Simulation summary

Within transition-state theory on r2SCAN+rVV10, WCl5 adsorbed on a full inhibitor layer of bis(dimethylamino)dimethylsilane (bound by SiMe2(NMe2)2 + H* → SiC4H12N* + C2H7N; 2.1 per nm²), less one molecule per cell, on amorphous SiO₂ with 4.1 OH/nm² (slab cell with a surface area of 1.45 nm²) (remark: not checked against measurements; a better pose may have been missed; one patch of a glass that a learned potential made; the reference layer relaxed to a lower form; the slab has a lower form; with estimated vibrations) is found to have a Arrhenius activation energy of molecular desorption (400 °C) of 0.91 eV, a log10 of the prefactor of molecular desorption in s⁻¹ (400 °C) of 17.6, a log10 of the rate constant of molecular desorption in s⁻¹ (250 °C) of 8.8, a log10 of the rate constant of molecular desorption in s⁻¹ (400 °C) of 10.8 and a log10 of the rate constant of molecular desorption in s⁻¹ (550 °C) of 12.0.